Simulation summary

When BaV₂SiO₈ (C2/m, monoclinic) is calculated with DFT-r2SCAN, the electron effective mass along b is 1.9 mₑ, the conduction-band effective mass 4° off the bc-plane normal is 3.4 mₑ and the conduction-band effective mass at 4° from the c axis is 6.8 mₑ.

We ran DFT-r2SCAN on PbCuP₂O₇ (P2₁/c, monoclinic) and found that its electron effective mass along b is 46 mₑ.

When BiGa₂AlS₆ (C2/c, monoclinic) is calculated with DFT-r2SCAN, the electron effective mass along b is 0.34 mₑ, the conduction-band effective mass at 5° from the c axis is 0.36 mₑ and the conduction-band effective mass 5° off the bc-plane normal is 3.1 mₑ.

We ran r²SCAN+rVV10 on C₁₈H₂₁N (P1̄, triclinic) and found that its effective mass of electrons at an angle of 23° to [110] is 8.5 mₑ, its effective mass of electrons at an angle of 23° to [11̄0] is 14 mₑ and its effective mass of electrons at an angle of 16° to [101] is 36 mₑ.